First-principles data

When a Zn atom (neighbours O at 1.88, 1.98 and 2.01 Å; H at 1.68 Å; nearest metal Zn at 2.88 Å; 1.68 Å from the defect) at an O vacancy with two H 4.1 and 4.2 Å away (charge 0; as two H on metals; the missing O was bonded to 4 In; the metals nearest to the vacant site are In at 2.3 Å, In at 2.6 Å, In at 2.6 Å, In at 2.8 Å and Zn at 3.0 Å) in amorphous oxide of In and Zn in the atomic ratio 1:2 is calculated with LAK ΔSCF on r2SCAN geometries (remark: not checked against measurements; a learned potential made the glass), the ΔEB(Zn 2p) with respect to the pristine-film Zn average is -0.04 eV.
When Hf on Al's site in wurtzite AlN in P63mc (charge 0, spin 1/2, about Cs symmetry, nucleus: N with 3 Al at 1.87 to 1.90 Å and 1 Hf at 2.10 Å, 2.1 Å from the atom with the most spin) is calculated with PBEsol on HSE06 geometries, the ¹⁴N nuclear quadrupole coupling constant is -0.59 MHz and the ∫(ρ↑ − ρ↓) dV over the atom's Voronoi cell is 0.045 electrons.